First-principles data

formula & space group & theory & remark & result \\
\hline
Co3KO6 & Pmm2 & r2SCAN & - & crystal density 4.01 g/cm3; E_hull (compound itself excluded from the hull) 59 meV atom⁻¹; cohesive energy E_c 4.55 eV/atom \\
Bi2Pd3Pt3Si & P-62m & LDA & - & compression modulus 146 GPa \\
NiSc3 & Pnma & r2SCAN & - & crystal density 3.92 g/cm3; E_hull (compound itself excluded from the hull) -5 meV atom⁻¹; cohesive energy E_c 4.44 eV/atom; D(E_F) 1.09 per eV per atom \\
Cd15Ge8P32Si8Sn(1 0 1) surface & P-4 & r2SCAN & may be polar & γ_surf 0.70 J/m² \\
Sb2TeSe2 & R3m & G0W0 from r2SCAN (with r2SCAN's spin-orbit coupling added) & - & computed lowest direct G₀W₀ quasiparticle gap including SOC 0.28 eV; computed energy of the minimum direct gap above E_g in G₀W₀ with SO coupling 0.00 eV \\
N3Pt2Ta4 & P63/mmc & PBEsol & - & crystal density 17.19 g/cm3; E_hull (compound itself excluded from the hull) 128 meV atom⁻¹; D(E_F) 0.30 per eV per atom \\
MnRb2S2Se2Sn & P-421m & r2SCAN+rVV10 & - & V/N 27.8 Å³/atom \\
HfRhTe & P4/nmm & r2SCAN & - & V/N 21.3 Å³/atom \\
IrZr & Cmcm & r2SCAN & - & magnetic moment per atom 0.00 μB per atom \\
CsO10Y10 & P4/nmm & r2SCAN+rVV10 & - & V/N 23.5 Å³/atom \\
Mg4Ge2Te3 & P63/mmc & r2SCAN+rVV10 & - & compression modulus 55 GPa \\
FeGa2Ge & P42nm & r2SCAN+rVV10 & - & V/N 15.3 Å³/atom \\
Cu3O12Ta4 & C2/m & r2SCAN+U & - & compression modulus 93 GPa \\
Al2CuNiTa2 & C2/m & r2SCAN & - & V/N 14.1 Å³/atom \\
Bi3LuO6 & C222 & r2SCAN+U & - & crystal density 8.93 g/cm3; E_hull (compound itself excluded from the hull) 134 meV atom⁻¹ \\
KZr2Ir2Pt2AlAs2 & R-3m & r2SCAN & - & V/N 19.7 Å³/atom \\